First-principles data

compound; symmetry; case; theory; remark; highest phonon wavenumber at q = 0 (without LO–TO splitting) [1/cm]
TiMo; #65; uniaxially strained by +1% along [010], zero transverse strain; EAM (force field); "doubtful: it relaxed to a cell whose proportions differ from the given one's by over 8%; without LO-TO splitting"; 290